Relaxed structures from a DFT study of N on P's site in Ga3AlP4 (P-43m)

They can include metastable forms and reference structures, such as a clean host or a free molecule. Learned potentials proposed many of the starting structures, and made any amorphous part.

A periodic cell (Al6Ga18NP23), relaxed in r2SCAN with forces of up to 0.13 eV/Å left:
48
Lattice="-5.4595 -5.4595 5.4595 -5.4595 5.4595 5.4595 -5.4595 0 -10.9189" pbc="T T T"
P -6.756 -1.294 -9.561
Ga -8.176 -0.048 -8.139
P -6.768 1.36 -6.864
P -9.556 -1.435 -6.762
Al -5.491 -0.04 -5.451
Ga -8.166 2.74 -5.497
Ga -8.359 -2.916 -5.298
Al -10.708 -5.251 -5.248
N -9.57 -4.116 -4.117
P -12.224 -1.429 -4.099
P -6.892 -1.435 -4.104
P -9.553 1.373 -4.099
P -4.116 1.358 -4.077
Ga -10.756 -2.915 -2.907
Ga -13.619 -0.045 -2.739
Ga -8.188 -0.005 -2.734
Ga -2.704 0.017 -2.688
Ga -10.948 2.74 -2.711
P -6.885 -4.103 -1.439
P -9.556 -1.44 -1.44
P -4.095 -1.36 -1.362
P -6.822 1.37 -1.367
P -9.557 4.159 -1.428
P -15.021 -1.289 -1.298
P -12.336 1.36 -1.333
Al -10.923 -0.042 -0.062
Ga -8.197 -2.746 -0.01
Al -5.453 0.014 0.021
Ga -8.184 2.778 -0.038
P -12.336 -1.308 1.349
P -9.558 1.367 1.306
P -6.824 -1.381 1.36
P -4.087 1.368 1.42
P -6.82 4.126 1.362
Ga -13.82 0.163 2.544
Ga -10.951 -2.692 2.722
Ga -5.456 -2.749 2.735
Ga -8.19 0.014 2.705
Ga -10.919 2.724 2.717
Ga -5.457 2.781 2.765
P -9.55 -1.359 4.086
P -6.822 1.374 4.09
P -6.756 -4.11 4.168
Al -10.934 0.022 5.417
Ga -8.185 -2.741 5.46
Al -5.46 -0.004 5.456
Ga -8.148 2.772 5.462
P -9.525 1.364 6.805

A periodic cell (Al6Ga18NP23, charge +2), relaxed in r2SCAN:
48
Lattice="-5.4595 -5.4595 5.4595 -5.4595 5.4595 5.4595 -5.4595 0 -10.9189" pbc="T T T"
Al -5.414 0.04 -10.546
P -6.977 1.405 -6.769
Ga -7.875 -2.448 -5.77
Al -5.475 0.173 -5.5
Al -10.936 -0.012 -5.395
Ga -8.257 2.8 -5.439
P -6.734 -1.318 -4.137
P -9.559 1.39 -4.083
P -12.211 -1.475 -4.043
N -10.025 -4.798 -3.424
Ga -10.99 2.802 -2.877
Ga -8.205 -0.018 -2.768
Ga -10.892 -3.033 -2.724
Ga -13.621 -0.058 -2.72
Ga -2.671 0.026 -2.637
P -9.972 4.827 -2.095
P -9.513 -1.493 -1.471
P -4.083 -1.362 -1.384
P -6.785 1.337 -1.422
P -12.2 1.358 -1.417
P -15.046 -1.227 -1.226
Al -10.828 -0.061 -0.109
Ga -8.137 -2.722 -0.011
Al -5.424 -0.012 0.022
Ga -7.86 2.46 0.275
P -12.218 -1.353 1.287
P -1.543 -1.394 1.313
P -9.538 1.312 1.342
P -9.478 -4.084 1.373
P -6.776 -1.397 1.374
P -4.126 1.417 1.399
P -6.784 4.142 1.406
Ga -13.433 0.086 2.621
Ga -10.867 -2.709 2.703
Ga -8.127 -0.045 2.75
Ga -2.796 0.011 2.73
Ga -10.856 2.754 2.688
Ga -5.451 -2.81 2.751
Ga -5.425 2.785 2.841
P -9.525 -1.38 4.096
P -4.149 -1.377 4.111
P -12.216 1.417 4.054
P -6.813 1.355 4.12
P -6.732 -4.112 4.239
Al -10.89 -0.013 5.423
Ga -8.262 2.673 5.415
Ga -8.172 -2.733 5.48
P -9.542 1.309 6.829

A periodic cell (Al6Ga18NP23, charge +1, atomic moments summing to 0.5 μB), relaxed in r2SCAN with forces of up to 0.26 eV/Å left:
48
Lattice="-5.4595 -5.4595 5.4595 -5.4595 5.4595 5.4595 -5.4595 0 -10.9189" pbc="T T T"
P -6.861 -1.285 -9.493
Ga -8.265 -0.078 -8.044
P -6.911 1.371 -6.777
P -9.618 -1.484 -6.701
Ga -8.239 -3.027 -5.457
Al -5.516 -0.039 -5.474
Al -10.943 -0.02 -5.399
Ga -8.134 2.792 -5.357
Al -11.004 -5.099 -5.097
P -6.912 -1.474 -4.146
P -4.101 1.309 -4.096
P -9.556 1.386 -4.104
Ga -11.044 -2.766 -2.751
Ga -5.483 -2.733 -2.761
Ga -8.204 -0.035 -2.772
Ga -10.874 2.808 -2.769
Ga -2.744 0.009 -2.658
Ga -13.629 0.135 -2.674
Ga -5.405 2.675 -2.696
P -6.903 -4.107 -1.483
P -9.536 4.217 -1.481
P -9.568 -1.435 -1.441
P -4.135 -1.369 -1.37
P -12.147 1.418 -1.42
P -6.845 1.35 -1.388
P -14.689 -0.711 -0.709
Al -10.863 -0.025 -0.06
Ga -8.22 2.782 -0.093
Ga -8.226 -2.775 -0.043
Al -5.512 -0.023 -0.003
N -14.582 0.654 0.661
P -9.549 1.397 1.315
P -6.861 4.15 1.349
P -12.122 -1.405 1.384
P -6.874 -1.391 1.354
P -4.101 1.317 1.404
Ga -13.657 0.007 2.425
Ga -5.775 2.465 2.48
Ga -8.239 -0.006 2.703
Ga -5.52 -2.721 2.751
P -9.591 -1.352 4.112
P -6.859 -4.042 4.175
P -6.881 1.347 4.159
Al -10.961 0.047 5.406
Ga -8.245 -2.677 5.491
Ga -8.221 2.8 5.493
P -9.596 1.402 6.833
P -6.925 -1.324 6.882

A periodic cell (Al12Ga36NP47), relaxed in r2SCAN:
96
Lattice="5.4595 10.9189 5.4595 5.4595 5.4595 -10.9189 -5.4595 10.9189 -5.4595" pbc="T T T"
P 1.356 15.055 -12.344
Ga 2.72 13.67 -10.947
Al -0.009 16.352 -10.923
Al 5.43 16.37 -10.946
Ga 2.73 19.096 -10.925
Al 5.462 21.828 -10.914
P 4.148 9.485 -9.565
P 1.362 12.273 -9.552
P 4.086 15.011 -9.556
P 1.354 17.728 -9.566
P 4.095 20.459 -9.558
P -1.372 14.996 -9.543
Ga 5.626 8.005 -8.362
Ga 2.769 10.881 -8.197
Ga 5.465 13.644 -8.193
Ga 2.716 16.37 -8.188
Ga -0.001 19.091 -8.191
Ga 5.455 19.092 -8.187
Ga 2.729 21.826 -8.195
Ga 5.447 24.562 -8.188
Ga -0.028 13.626 -8.145
P 4.155 6.803 -6.88
P 6.828 9.48 -6.892
P 1.374 9.537 -6.831
P -1.421 12.263 -6.763
P 4.104 12.274 -6.828
P 1.354 15.007 -6.809
P 6.832 15.011 -6.822
P 4.086 17.727 -6.818
P 1.359 20.465 -6.827
P 6.827 20.461 -6.827
P 4.096 23.186 -6.821
Ga 2.772 8.167 -5.487
Al -0.004 10.894 -5.468
Al 5.478 10.878 -5.504
Ga 2.726 13.63 -5.459
Ga 8.237 13.68 -5.458
Al 5.462 16.368 -5.458
Ga 2.71 19.085 -5.455
Ga 8.197 19.092 -5.468
Al 5.457 21.816 -5.455
Ga 2.727 24.551 -5.457
Al -0.046 16.337 -5.439
Al -5.251 11.111 -5.25
Ga -2.905 13.464 -5.292
P 1.366 6.814 -4.098
P 4.108 9.548 -4.105
P -1.424 9.597 -4.103
N -4.117 12.247 -4.117
P 1.353 12.267 -4.103
P 6.846 12.276 -4.129
P -1.434 14.939 -4.09
P 4.091 15.005 -4.101
P 9.626 15.074 -4.1
P 1.329 17.734 -4.072
P 6.829 17.73 -4.096
P 4.082 20.454 -4.091
Ga -2.901 11.073 -2.9
Ga 2.72 5.422 -2.689
Ga -0.029 8.21 -2.739
Ga 2.731 10.911 -2.741
Ga -0.006 13.638 -2.729
Ga 5.461 13.626 -2.749
Ga -2.729 16.369 -2.728
Ga 2.723 16.366 -2.729
Ga 8.202 16.358 -2.729
Ga 0 19.14 -2.681
Ga 5.462 19.09 -2.733
Ga 2.729 21.816 -2.715
P -1.368 6.816 -1.367
P 4.091 6.813 -1.355
P 1.361 9.553 -1.374
P -1.422 12.272 -1.423
P 4.102 12.267 -1.37
P 1.359 15.001 -1.363
P 6.826 14.995 -1.377
P -1.36 17.734 -1.359
P 4.097 17.727 -1.364
P 1.354 4.025 -1.312
P 1.358 20.531 -1.291
Al -0.005 5.441 -0.005
Ga 2.724 8.185 0.004
Al 5.461 10.907 0.005
Ga 2.731 13.633 -0.003
Al 5.462 16.357 -0.002
Ga 2.732 19.102 -0.01
P 1.359 6.814 1.359
P 4.095 9.549 1.372
P 1.364 12.267 1.365
P 6.825 12.271 1.37
P 4.091 15.002 1.367
P 1.36 17.743 1.361
Ga 5.449 13.632 2.738
Ga 2.724 16.374 2.724
Ga 2.763 10.915 2.764
P 4.163 12.264 4.164

A periodic cell (Al6Ga18NP23), relaxed in HSE06:
48
Lattice="-5.4595 -5.4595 5.4595 -5.4595 5.4595 5.4595 -5.4595 0 -10.9189" pbc="T T T"
P -6.756 -1.294 -9.561
Ga -8.176 -0.048 -8.139
P -6.768 1.36 -6.864
P -9.556 -1.435 -6.762
Al -5.491 -0.04 -5.451
Ga -8.166 2.74 -5.497
Ga -8.359 -2.916 -5.298
Al -10.708 -5.251 -5.248
N -9.57 -4.116 -4.117
P -12.224 -1.429 -4.099
P -6.892 -1.435 -4.104
P -9.553 1.373 -4.099
P -4.116 1.358 -4.077
Ga -10.756 -2.915 -2.907
Ga -13.619 -0.045 -2.739
Ga -8.188 -0.005 -2.734
Ga -2.704 0.017 -2.688
Ga -10.948 2.74 -2.711
P -6.885 -4.103 -1.439
P -9.556 -1.44 -1.44
P -4.095 -1.36 -1.362
P -6.822 1.37 -1.367
P -9.557 4.159 -1.428
P -15.021 -1.289 -1.298
P -12.336 1.36 -1.333
Al -10.923 -0.042 -0.062
Ga -8.197 -2.746 -0.01
Al -5.453 0.014 0.021
Ga -8.184 2.778 -0.038
P -12.336 -1.308 1.349
P -9.558 1.367 1.306
P -6.824 -1.381 1.36
P -4.087 1.368 1.42
P -6.82 4.126 1.362
Ga -13.82 0.163 2.544
Ga -10.951 -2.692 2.722
Ga -5.456 -2.749 2.735
Ga -8.19 0.014 2.705
Ga -10.919 2.724 2.717
Ga -5.457 2.781 2.765
P -9.55 -1.359 4.086
P -6.822 1.374 4.09
P -6.756 -4.11 4.168
Al -10.934 0.022 5.417
Ga -8.185 -2.741 5.46
Al -5.46 -0.004 5.456
Ga -8.148 2.772 5.462
P -9.525 1.364 6.805

A periodic cell (Al6Ga18NP23, charge +2), relaxed in HSE06:
48
Lattice="-5.4595 -5.4595 5.4595 -5.4595 5.4595 5.4595 -5.4595 0 -10.9189" pbc="T T T"
Al -5.412 0.037 -10.541
P -6.982 1.401 -6.77
Ga -7.867 -2.437 -5.776
Al -5.482 0.173 -5.499
Ga -8.263 2.809 -5.45
Al -10.94 -0.012 -5.39
P -6.734 -1.315 -4.123
P -9.559 1.395 -4.091
P -12.2 -1.48 -4.036
N -10.023 -4.796 -3.422
Ga -10.995 2.797 -2.881
Ga -8.209 -0.006 -2.765
Ga -10.894 -3.038 -2.721
Ga -13.617 -0.058 -2.726
Ga -2.671 0.021 -2.633
P -9.984 4.828 -2.098
P -9.508 -1.5 -1.485
P -6.77 -4.026 -1.399
P -4.083 -1.361 -1.371
P -6.768 1.338 -1.431
P -12.197 1.351 -1.412
P -15.055 -1.212 -1.235
Al -10.816 -0.071 -0.116
Ga -8.15 -2.714 0.004
Al -5.421 -0.008 0.028
Ga -7.848 2.448 0.276
P -1.544 -1.394 1.308
P -12.219 -1.349 1.277
P -9.542 1.31 1.335
P -9.484 -4.096 1.379
P -6.77 -1.394 1.379
P -4.122 1.42 1.401
P -6.783 4.148 1.399
Ga -13.437 0.084 2.625
Ga -10.859 -2.696 2.699
Ga -8.133 -0.044 2.747
Ga -2.801 0.006 2.73
Ga -10.848 2.752 2.693
Ga -5.458 -2.818 2.755
Ga -5.426 2.792 2.838
P -9.52 -1.378 4.103
P -4.16 -1.378 4.113
P -6.803 1.347 4.111
P -6.729 -4.126 4.248
Al -10.893 -0.007 5.415
Ga -8.257 2.66 5.412
Ga -8.164 -2.732 5.483
P -9.548 1.304 6.829

A periodic cell (Al6Ga18NP23, charge +1, net moment 1 μB), relaxed in HSE06 with forces of up to 0.35 eV/Å left:
48
Lattice="-5.4595 -5.4595 5.4595 -5.4595 5.4595 5.4595 -5.4595 0 -10.9189" pbc="T T T"
P -6.86 -1.28 -9.489
Ga -8.271 -0.082 -8.037
P -6.901 1.373 -6.789
P -9.624 -1.492 -6.696
Ga -8.244 -3.03 -5.454
Al -5.521 -0.032 -5.466
Al -10.938 -0.022 -5.394
Ga -8.13 2.786 -5.362
Al -10.999 -5.1 -5.099
P -6.914 -1.479 -4.151
P -4.1 1.311 -4.093
P -9.561 1.394 -4.103
Ga -11.03 -2.762 -2.75
Ga -5.478 -2.729 -2.763
Ga -8.204 -0.035 -2.782
Ga -10.873 2.816 -2.759
Ga -2.744 0.003 -2.661
Ga -13.63 0.138 -2.676
Ga -5.419 2.666 -2.692
P -9.539 4.237 -1.474
P -9.559 -1.43 -1.44
P -4.132 -1.369 -1.361
P -6.858 1.342 -1.373
P -12.151 1.42 -1.416
P -14.68 -0.708 -0.703
Al -10.861 -0.026 -0.064
Ga -8.23 2.792 -0.093
Ga -8.223 -2.782 -0.048
Al -5.511 -0.025 0.001
N -14.58 0.649 0.657
P -9.551 1.395 1.311
P -6.854 4.155 1.341
P -12.123 -1.405 1.38
P -6.886 -1.387 1.35
P -4.092 1.314 1.4
Ga -13.659 0.006 2.422
Ga -5.781 2.457 2.469
Ga -5.528 -2.717 2.748
Ga -8.241 -0.003 2.707
P -12.36 1.349 3.967
P -9.592 -1.359 4.104
P -6.86 -4.046 4.173
P -6.876 1.348 4.165
Al -10.956 0.048 5.396
Ga -8.24 -2.674 5.49
Ga -8.222 2.798 5.502
P -9.605 1.399 6.836
P -6.918 -1.326 6.89

A periodic cell (Al6Ga18NP23), relaxed in DD-RSH-CAM with forces of up to 0.12 eV/Å left:
48
Lattice="-5.4595 -5.4595 5.4595 -5.4595 5.4595 5.4595 -5.4595 0 -10.9189" pbc="T T T"
P -6.749 -1.29 -9.56
Ga -8.178 -0.046 -8.143
P -6.763 1.355 -6.866
P -9.557 -1.431 -6.759
Al -10.916 -0.007 -5.461
Al -5.49 -0.036 -5.453
Ga -8.163 2.737 -5.497
Ga -8.366 -2.922 -5.294
Al -10.705 -5.248 -5.244
N -9.575 -4.124 -4.121
P -12.221 -1.426 -4.101
P -6.885 -1.432 -4.112
P -9.556 1.369 -4.101
P -4.117 1.355 -4.08
Ga -10.751 -2.92 -2.914
Ga -13.621 -0.044 -2.739
Ga -8.188 -0.01 -2.736
Ga -2.702 0.016 -2.686
Ga -10.949 2.737 -2.708
P -6.881 -4.106 -1.436
P -9.564 -1.435 -1.436
P -4.099 -1.355 -1.356
P -6.823 1.367 -1.367
P -9.563 4.162 -1.424
P -15.02 -1.285 -1.29
P -12.336 1.355 -1.326
Al -10.924 -0.039 -0.059
Ga -8.198 -2.745 -0.013
Al -5.458 0.016 0.017
Ga -8.185 2.776 -0.038
P -12.334 -1.303 1.344
P -9.56 1.362 1.307
P -6.82 -1.377 1.355
P -4.094 1.365 1.411
P -6.815 4.127 1.359
Ga -13.825 0.166 2.541
Ga -10.952 -2.693 2.72
Ga -5.454 -2.746 2.734
Ga -8.187 0.014 2.708
Ga -10.919 2.726 2.717
Ga -5.455 2.782 2.767
P -9.556 -1.355 4.089
P -6.813 1.37 4.098
P -6.749 -4.109 4.172
Al -10.936 0.02 5.418
Ga -8.185 -2.738 5.459
Ga -8.146 2.773 5.463
P -9.531 1.362 6.798

A periodic cell (Al6Ga18NP23, charge +2), relaxed in DD-RSH-CAM with forces of up to 0.16 eV/Å left:
48
Lattice="-5.4595 -5.4595 5.4595 -5.4595 5.4595 5.4595 -5.4595 0 -10.9189" pbc="T T T"
Al -5.408 0.036 -10.53
P -6.98 1.402 -6.77
Ga -7.876 -2.448 -5.763
Al -5.481 0.173 -5.502
Ga -8.267 2.812 -5.452
Al -10.941 -0.011 -5.387
P -6.728 -1.311 -4.125
P -9.562 1.393 -4.091
P -12.193 -1.48 -4.036
N -10.018 -4.8 -3.425
Ga -10.993 2.795 -2.869
Ga -8.209 -0.009 -2.767
Ga -10.888 -3.043 -2.728
Ga -13.616 -0.062 -2.727
Ga -2.667 0.025 -2.626
P -9.983 4.832 -2.097
P -9.51 -1.503 -1.489
P -6.768 -4.026 -1.395
P -4.085 -1.356 -1.366
P -12.198 1.342 -1.403
P -6.765 1.334 -1.434
P -15.062 -1.201 -1.231
Al -10.812 -0.075 -0.121
Ga -8.151 -2.713 0.006
Al -5.423 -0.004 0.027
Ga -7.858 2.46 0.26
P -1.542 -1.394 1.31
P -12.214 -1.347 1.269
P -9.548 1.311 1.323
P -9.485 -4.102 1.377
P -6.766 -1.39 1.377
P -4.127 1.42 1.401
P -6.788 4.156 1.392
Ga -13.432 0.089 2.617
Ga -10.858 -2.696 2.697
Ga -8.136 -0.04 2.742
Ga -2.805 0.002 2.735
Ga -10.846 2.753 2.692
Ga -5.459 -2.822 2.755
Ga -5.429 2.8 2.837
P -9.521 -1.375 4.104
P -4.168 -1.382 4.123
P -6.798 1.343 4.11
P -6.719 -4.13 4.261
Al -10.894 -0.007 5.412
Ga -8.256 2.658 5.412
Ga -8.163 -2.731 5.485
P -9.55 1.298 6.826

A periodic cell (Al6Ga18NP23, charge +1, net moment 1 μB), relaxed in DD-RSH-CAM with forces of up to 0.32 eV/Å left:
48
Lattice="-5.4595 -5.4595 5.4595 -5.4595 5.4595 5.4595 -5.4595 0 -10.9189" pbc="T T T"
P -6.86 -1.279 -9.489
Ga -8.272 -0.087 -8.031
P -6.892 1.369 -6.792
P -9.628 -1.495 -6.687
Al -5.52 -0.035 -5.465
Ga -8.255 -3.039 -5.448
Al -10.936 -0.023 -5.393
Ga -8.133 2.787 -5.372
Al -11.009 -5.1 -5.098
P -6.915 -1.48 -4.159
P -4.103 1.307 -4.096
P -9.563 1.393 -4.108
Ga -11.014 -2.77 -2.757
Ga -5.48 -2.729 -2.765
Ga -8.201 -0.035 -2.785
Ga -10.872 2.817 -2.757
Ga -2.744 0.003 -2.659
Ga -13.634 0.129 -2.675
Ga -5.421 2.666 -2.693
P -9.538 4.245 -1.473
P -9.557 -1.429 -1.44
P -4.138 -1.367 -1.359
P -6.858 1.34 -1.368
P -12.152 1.417 -1.411
P -14.694 -0.705 -0.7
Al -10.86 -0.026 -0.066
Ga -8.226 2.8 -0.09
Ga -8.222 -2.784 -0.047
Al -5.51 -0.022 0.004
N -14.597 0.641 0.649
P -6.884 -1.383 1.348
P -9.55 1.394 1.306
P -6.844 4.162 1.344
P -12.125 -1.399 1.376
P -4.087 1.309 1.4
Ga -13.669 0.013 2.414
Ga -5.762 2.47 2.482
Ga -5.527 -2.717 2.746
Ga -8.237 0.003 2.71
P -12.361 1.343 3.966
P -9.595 -1.354 4.105
P -6.858 -4.047 4.174
P -6.867 1.35 4.172
Al -10.956 0.051 5.394
Ga -8.241 -2.673 5.49
Ga -8.222 2.799 5.502
P -9.607 1.393 6.832
P -6.908 -1.329 6.888
